First-principles data

HSE run on O vacancy with added Cl near the amorphous Al2O3/amorphous In3GaZn2O8 interface, 0.4 Å into the a-In3GaZn2O8 from interface 1 (remark: one site in one model; shallow levels aren't counted) finished: thermodynamically stable charge state for all Fermi levels in the gap of amorphous In3GaZn2O8 = 1 e